KBaBi [P6_3/mmc, no. 194] was studied in r²SCAN with spin-orbit coupling, where its Eg (r2SCAN+SOC) equals 0.28 eV and its r2SCAN topological gap equals 0.00 eV.
Within r²SCAN with spin-orbit coupling, PbSn2 [I4_1/amd, no. 141] is found to have an Eg (r2SCAN+SOC) of 0.00 eV.
Within r²SCAN with spin-orbit coupling, BaPo2 [P4_2/mnm, no. 136] is found to have an Eg (r2SCAN+SOC) of 0.00 eV.
CsHgSb [P-6m2] was studied in r²SCAN with spin-orbit coupling, where its Eg (r2SCAN+SOC) equals 0.26 eV and its r2SCAN topological gap equals 0.26 eV.
beta-In2Se3 was studied in r²SCAN with spin-orbit coupling, where its Eg (r2SCAN+SOC) equals 0.27 eV and its r2SCAN topological gap equals 0.00 eV.
CaSnS2 [P4/mmm, no. 123] was studied in r²SCAN with spin-orbit coupling, where its Eg (r2SCAN+SOC) equals 0.10 eV.